DFT results

At the rigid-ion Morse (force field) level, anatase-type tin dioxide shows an E − E(P6222) of -422.2 meV per atom.